DFT results

[DFT-PBEsol] Y2SrTiO6 (R32), at 8 GPa: volume = 13.5 Å³/atom
[GFN1-xTB (tight binding)] hcp Cu, +1% uniaxial strain along [11-20] (remark: without LO-TO splitting): highest zone-center phonon frequency = 149 cm-1
[PBEsol0] ordered Si0.25Ge0.75 (P3m1), -1.5% biaxial strain in the (0001) plane: theoretical band gap = 1.45 eV
[SCAN] Hf3CoRu2B3 (Amm2) (remark: doubtful: the average over energy may be far from the value at the Fermi level itself, and can even change the other way): density of states within about 0.2 eV of the Fermi level = 0.230 states/eV per atom
[PBE+U] Ca2CoMoO6 (I4/m): net magnetic moment = 0.00 μB/atom
[DFT (LDA)] TaSi (Cmmm): bulk modulus = 199 GPa
[optB88-vdW] Mn6AuGaC2 (P4/mmm), +0.5% biaxial strain in the (100) plane: net magnetic moment = 1.42 μB/atom
[DFT-PBE] GaTe, nanosheet: electron affinity = 3.75 eV